DFT results

InBNP (P3m1) by HSE06 → calculated band-gap energy 0.6 eV